Calculated properties

Pd4Zn2GaSn (P4/mmm, tetragonal), point defect Ni_Zn (14-fold site), 1-in-8 replacement by r2SCAN -> substitutional energy 0.5 eV